polar HfO₂ with an O_3c vacancy next to Ti and Sc (Δμ(O) = −4.5 eV) | HSE06 (remark: Fermi level 2 eV below the conduction edge) | formation energy: 1.56 eV